Simulation summary

We ran GGA-PBEsol on ZrTa5C6 (P-3m1) and found that its E_f is -0.7 eV atom⁻¹. When ZrWO5 (Pmn2_1) is calculated with GGA-PBE (remark: doubtful: it includes the strain energy of another functional's geometry), the E_f is -2.6 eV atom⁻¹. When GeGa2Te4 (R3m) is calculated with DFT-LDA, the E_f is -0.2 eV atom⁻¹. When NiSiC (F-43m) is calculated with PET-OMat-S (machine-learned potential), the E_f is 0.8 eV atom⁻¹.